crystal & space group & system & functional & remark & formation energy [eV per atom] & experiment \\
\hline
ordered K$_{0.5}$Na$_{0.5}$Y$_2$CuS$_4$ & Amm2, No. 38 & - & r2SCAN+D3(BJ)-ATM & - & -1.98 & - \\
BiSbSeTe2 & R3m & sheet, 1 layer & PET-OMat-S+D3(BJ) (machine-learned potential) & - & -0.17 & - \\
potassium hydrosulfide (KHS) & P2$_1$/m, No. 11 & - & PBE+D3(BJ) & doubtful: it includes the strain energy of another functional's geometry & -0.87 & KHS (R-3m): formation enthalpy = -264 kJ/mol \\
In3Ga3Al2N8 & Cm & - & DFT-PBE & - & -0.38 & - \\
germanium dioxide (GeO$_2$) & P6$_3$/mmc, No. 194 & - & MACE-MPA-0+D3(BJ) (machine-learned potential) & - & -1.67 & GeO2 (phase not stated): formation enthalpy = -535 kJ/mol, or -1.85 eV/atom \\
BiSb3TeSe5 & - & sheet & PET-OMat-S+D3(BJ) (machine-learned potential) & - & -0.20 & - \\
SnSi2Ge3 & P3m1 & - & DFT-PBE & doubtful: it includes the strain energy of another functional's geometry & 0.10 & - \\
ordered RhSi$_{0.5}$Ge$_{0.5}$ & Pmc2$_1$, No. 26 & - & DFT-PBE & doubtful: it includes the strain energy of another functional's geometry & -0.59 & - \\
ordered Cd$_{0.5}$Zn$_{0.5}$Cl$_2$ & C2/m, No. 12 & isolated sheet, 1 layer thick & PBE+D3(BJ) & - & -1.13 & - \\
GeNi$_3$Pt$_5$Si$_7$ & Pm, No. 6 & - & PET-OMat-S (machine-learned potential) & - & -0.56 & - \\
Ba$_2$HfO$_4$ & I4/mmm, No. 139 & - & PW91 & doubtful: it includes the strain energy of another functional's geometry & -3.24 & - \\
Sn2SiGe & Imm2 & - & PET-OMat-S (machine-learned potential) & - & 0.10 & - \\
Al$_2$O$_4$Sn & Ama2, No. 40 & - & DFT (r2SCAN) & - & -2.68 & - \\
ordered Hf$_{0.25}$Zr$_{0.25}$Ti$_{0.5}$O$_2$ & Cm, No. 8 & - & DFT-PBEsol & - & -3.34 & - \\
ordered Al$_{0.5}$Ga$_{1.5}$O$_3$ & R3, No. 146 & - & DFT-PBEsol & - & -2.22 & - \\
NbS$_5$SeW$_2$ & Cm, No. 8 & - & PBE+D3(BJ) & - & -0.96 & - \\
B2 LaMg & Pm$\bar{3}$m, No. 221 & - & PBE+D3(BJ) & doubtful: it includes the strain energy of another functional's geometry & -0.10 & formation enthalpy = -5.7 kcal/mol, or -0.124 eV/atom (298 K) \\
Ga2Al4AsP2Sb3 & Pm & - & DFT-PBEsol & - & -0.23 & - \\
ordered AlAs$_{0.5}$Sb$_{0.5}$ & R3m, No. 160 & - & PET-MAD-S 1.6+D3(BJ) (machine-learned potential) & - & -0.37 & - \\
CN$_3$Ti$_8$ & C222, No. 21 & - & DFT-PBEsol & - & -1.28 & - \\
CrMoO$_{12}$Re$_2$ & I4/mmm, No. 139 & - & DFT (r2SCAN) & - & -1.73 & - \\
In4Sb3P & P-43m & - & DFT-PBEsol & - & -0.07 & - \\
tetragonal BaFe2As2 & I4/mmm & - & DFT-PBE & doubtful & -0.56 & - \\
ordered Al$_{0.75}$Ga$_{0.25}$N & P6$_3$mc, No. 186 & - & MACE-MPA-0 (machine-learned potential) & - & -1.23 & - \\